- otherwise H-terminated Si(001)-2×1, band of the Ge-C stretch of CH3 bonded to Ge (one mode per cell) at the reacting site after the step SiH3CH3(g) → SiH3* + CH3* (at neighbouring atoms of two dimers in one row (bare Ge and bare Ge)), 2.4 nm² cell: rev-vdW-DF2 (remark: the product may have lower forms) harmonic frequency 546 cm⁻¹
- α-Al2O3, substitutional Si impurity at the Al site next to a substitutional C impurity at the Al site, charge +2, C3 symmetry, local vibrational mode: the highest of 2, 2-fold degenerate: HSE06 at r2SCAN's lattice (remark: its lab check passed, but had no case like this) harmonic vibrational frequency (80-site supercell, single k-point) 1436 cm⁻¹
- hydroxylated m-HfO2(-111) with 2.3 terminal and 2.3 bridging OH groups per nm², band of the bend of OH bonded to two Hf (the lower in wavenumber of 2 such; one mode per cell) at the reacting site before the step O-H* + SiMe2(NMe2)2 → O-SiMe2(NMe2)* + HNMe2, 1.3 nm² cell: r2SCAN+rVV10 (remark: such values missed their lab check in r2SCAN+rVV10) harmonic frequency 943 cm⁻¹, ω_harm (D in place of H) 686 cm⁻¹
- beta-Si3N4, substitutional C impurity at the Si site next to a substitutional C impurity at the Si site, charge -4, C1 but nearly Cs symmetry, local vibrational mode: the 2nd highest of 5 found about its light atoms: PBEsol at r2SCAN's lattice (remark: the structure may be metastable in r2SCAN; further local modes may be missing) harmonic vibrational frequency 1415 cm⁻¹
- gaseous SnOCl⁺, singlet, rearranged, cation of: chlorooxotin: ωB97X-D3(BJ) harmonic frequency 1 of 3 (lowest to highest) 201 cm⁻¹, harmonic frequency 2 of 3 (lowest to highest) 596 cm⁻¹, harmonic frequency 3 of 3 (lowest to highest) 746 cm⁻¹
- quartz (SiO2) (P3_221), substitutional S impurity at the O site next to a substitutional C impurity at the Si site, charge +1, C1 symmetry, local vibrational mode: the 2nd highest of 2: DFT-r2SCAN (remark: its lab check passed, but had no case like this) harmonic vibrational frequency 1483 cm⁻¹, harmonic vibrational wavenumber after ¹²C → ¹³C isotopic substitution of the defect's C 1444 cm⁻¹
- c-In2O3, substitutional C impurity at the O site next to a substitutional C impurity at the O site, charge +4, C1 symmetry, local vibrational mode: the highest of 6 found about its light atoms, shared by the defect's C and C: PBEsol at r2SCAN's lattice (remark: its lab check passed, but had no case like this; further local modes may be missing) harmonic vibrational frequency 1391 cm⁻¹
- 2H-MoS2 (P6_3/mmc), interstitial H, 2H polytype, at the measured lattice, charge 0, Cs symmetry, local vibrational mode: the 3rd highest of 3, a bend or wag of H across its bond to S: DFT-HSE06 harmonic vibrational frequency 566 cm⁻¹
- otherwise H-passivated (110) surface of Ge, band of the Ge-H stretch of GeH bonded to three Ge (mixed with the Si-H stretch of SiH bonded to Ge; one mode per cell) at the reacting site after the step SiH3* → SiH* + H2(g) (at two bonded surface atoms (Ge-SiH3 and Ge-H)), 1.4 nm² cell: r2SCAN+rVV10 (remark: the product may have lower forms) harmonic frequency 2087 cm⁻¹, anharmonicity-corrected wavenumber (Morse model) 2007 cm⁻¹, ω_harm (D in place of H) 1493 cm⁻¹
- bare Ru(0001), band of the Mo-F stretch of F bonded to Mo and Ru (mixed with the skeletal bend at Ru bonded to F, Mo and 9 Ru; one mode per cell) at the reacting site after the step MoF6 → MoF5* + F*, 1.0 nm² cell: rev-vdW-DF2 (remark: such values missed their lab check in r2SCAN+rVV10; the product may have lower forms) harmonic frequency 488 cm⁻¹
- bare AlN(10-10), band of the antisymmetric Si-C stretch of CH3 bonded to Si (mixed with the rock of CH3 bonded to Si; one mode per cell) at the reacting site after the step SiMe3(NMe2) → SiMe3* + NMe2*, 0.9 nm² cell: DFT-PBEsol (remark: the product may have lower forms) harmonic frequency 686 cm⁻¹